First-principles data

Compound  Symmetry  System  Theory  Result
Rb$_{2}$Ga$_{2}$B$_{2}$P$_{4}$O$_{18}$H$_{2}$  P1  -  r2SCAN  formation enthalpy -2.31 eV/atom
CoTiSi  Pnma  -  r2SCAN  site magnetic moment (max.) 0.67 μB; saturation magnetization 0.25 T; unsigned degree of spin polarisation at E$_{F}$ 16 %; min(E$_{non}$-FM) − E$_{FM}$ 14 meV per magnetic atom
CdBiS$_{2}$Cl  Pnma  -  HSE06  theoretical E$_{g}$ 2.78 eV
MoVC  P3m1  B$_{i}$ center  r2SCAN  ΔM$_{tot}$ of the cell on adding one B atom 0.00 μB
MnSrLi$_{3}$N$_{3}$  R$\bar{3}$  neutral V$_{N}$ center  r2SCAN with the RPA's correction  RPA-corrected E$_{f}$(V_N) 2.51 eV
TiCu$_{2}$Cs$_{2}$Te$_{4}$  C222  -  r2SCAN+rVV10  atomic volume 31.9 A^3/atom
Mo$_{3}$Ca$_{2}$O$_{8}$  P$\bar{1}$  -  r2SCAN+U+rVV10  atomic volume 13.3 A^3/atom
Gd2OsAg  Fm-3m  -  r2SCAN  formation enthalpy -0.19 eV/atom